DFT results

neutral Si–O bond hydrolysis in Si(GeH$_3$)$_3$–OH (SiGe cluster model) in water, neat H₂O, associative path, 3 added explicit H₂O | ωB97M-V/SMD//B3LYP-D4 (remark: this method missed its lab check; in ωB97M-V/SMD it lies below a neighboring minimum, so is no barrier from that side) | G$_{rel}$ of transition state 2 (H transfer and Si–O bond rupture, 25 °C, zero at the isolated reactants) 81.0 kJ mol⁻¹
the aqueous cleavage of the Si-Si bond of SiH3-SiH3 (a cluster model of silicon) by F⁻, 1 further explicit water, etchant at 1 mol/L, associative path | ωB97M-V/SMD//B3LYP-D4 (remark: this method missed its lab check; no saddle was found, so a constrained structure stands in for it; in ωB97M-V/SMD it lies below a neighboring minimum, so is no barrier from that side; with so few waters the separated reactants lie too high, so the etchant seems too reactive) | Gibbs energy change from the separated reactants to transition state 2 (Si–Si bond scission) at 25 °C 37.6 kJ mol⁻¹
aqueous cleavage of the Si-Si bond of SiF2-Si on an edge of a ten-atom cage cut from silicon and capped with H, as on a (100) face (a cluster model of silicon) by acid hydrolysis with H3O⁺, 1 M etchant, 3 more waters treated explicitly, associative channel | PBE0-D3(BJ)/SMD//B3LYP-D4 (remark: this method missed its lab check; in ωB97M-V/SMD it lies below a neighboring minimum, so is no barrier from that side; probably too high, as the hydronium must stay beside the bond) | ΔG of TS2 vs. separated reactants (H transfer, 25 °C) 78.6 kJ mol⁻¹ | G(TS4) − G(separated reactants) for H transfer at 25 °C 113.1 kJ mol⁻¹
aqueous-phase scission of the silicon–germanium bond in SiH$_2$(GeH$_3$)-GeH$_3$ (a molecular model for SiGe) by the HF$_2$⁻ ion, 1 M etchant, 2 more waters treated explicitly, associative channel | LC-ωPBE-D3(BJ)/SMD//B3LYP-D4 (remark: this method missed its lab check; no saddle was found, so a constrained structure stands in for it) | ΔG(isolated reactants → transition state 2) for cleavage of the Si–Ge bond at 25 °C 100.6 kJ mol⁻¹
wet-chemical oxidation by H$_2$SO$_5$ of the Si-C bond of SiF$_3$-CH$_2$SiH$_3$, a molecular cluster representing SiC or SiCO, in water, multi-step oxidation pathway, 3 extra explicit waters, 1 mol L⁻¹ pre-associated etchant | ωB97M-V/C-PCM//B3LYP-D4 (remark: this method missed its lab check; probably too high, as this functional overestimates saddles with a long O-O bond) | ΔG‡_TS2 vs. infinitely separated reactants, C-O formation, Si-C and O-O scission, H transfer, 25 °C 167.6 kJ mol⁻¹
Si–O bond scission of Si(CH$_3$)$_2$–O by aqueous H$_3$PO$_4$ in cyclic Si(CH$_3$)$_2$O(SiH$_2$O) (cluster model for a low-dielectric-constant organosilicate), 1 M etchant, 3 more waters treated explicitly, associative channel | LC-ωPBE-D3(BJ)/SMD//B3LYP-D4 (remark: this method missed its lab check; in ωB97M-V/SMD it lies below a neighboring minimum, so is no barrier from that side) | G$_{rel}$ of the 2nd TS (2 H transfers, T = 25 °C, zero at isolated reactants) 36.1 kJ mol⁻¹
cleavage by aqueous H$_3$PO$_4$ of the Ti–N bond in a TiF$_3$-NHTi(OH)$_3$ cluster modeling the oxidized surface of titanium nitride, 3 additional explicit water molecules, 1 M etchant, pathway in which the metal first binds the incoming group | ωB97M-V/SMD//B3LYP-D4 (remark: this method missed its lab check; no saddle was found, so a constrained structure stands in for it; includes the metal's uptake of water; the metal may hold too few waters; forms with a further bridge, which can be much lower, were left out) | ΔG(isolated reactants → transition state 2) for cleavage of the Ti–N bond at 25 °C -76.2 kJ mol⁻¹
aqueous cleavage of the Si-O bond of Si(OH)$_3$-OSi(CH$_3$)$_3$ (a cluster model of a silylated oxide or low-k film) by HF, 1 M etchant, 3 more waters treated explicitly, associative channel | r²SCAN-D4/SMD//B3LYP-D4 (remark: this method missed its lab check; in ωB97M-V/SMD it lies below a neighboring minimum, so is no barrier from that side) | ΔG of TS2 vs. separated reactants (H transfer, 25 °C) 37.4 kJ mol⁻¹